First-principles data

Compound  Method  Central Ni to ligand F bond distance [Å]  IAO atomic charge at the Ni centre [e]  Central-atom Ni net charge from Bader charge analysis [e]
gaseous NiF2  PBE0-D3(BJ)  1.699  1.33  1.31